First-principles data

O vacancy with 2 N in place of 2 O beside it near the interface of monoclinic HfO2(001) on amorphous SiO2, 0.7 Å from interface 1 in m-HfO₂
functional: DFT-r2SCAN
remark: one site in one model; a metastable level in HSE06; involves a charge at which two N have bonded as N2 or its anion; the defect moves or rebonds away from this site; a nearby site is lower; a lower state of another sort isn't counted; the same calculation in HSE06 missed its lab check
(+4/+3) charge transition level above the VBM of monoclinic HfO₂: 0.63 eV